Crystal, Space group, Method, Formation enthalpy [eV atom⁻¹], lab value
LuAlTeO₆, "P312, trigonal", DFT-r2SCAN, -2.57, -
PaIn₃, "Pm-3m, cubic", DFT-r2SCAN, -0.25, -
chalcopyrite AgGaS2, I-42d, r2SCAN+rVV10, -0.62, "formation enthalpy = -302.8 kJ/mol (298 K, EMF)"
GeO₂ (germanium oxide), "I-42d, tetragonal", DFT-r2SCAN, -1.75, GeO2 (phase not stated): formation enthalpy = -580 kJ/mol (298 K)
Cr₃Mn₂ZnSi₉, "C2, monoclinic", DFT-r2SCAN, -0.18, -
CsAgTe, "Pmma, orthorhombic", r2SCAN+rVV10, -0.73, -
NaBaLaH6, P3, r2SCAN+rVV10, -0.57, -
Pb₂IBr₂Cl, "Pmc2₁, orthorhombic", r2SCAN+rVV10, -1.07, -
Na2Pd(CN)4, P-1, DFT-r2SCAN, -0.13, -
Sr₂FeRhO₄, "I4/mmm, tetragonal", DFT-r2SCAN, -2.08, -
Ca₅(BO₃)₃F, "Cm, monoclinic", DFT-r2SCAN, -3.23, -
LiNbF6, R-3, r2SCAN+D4, -3.40, -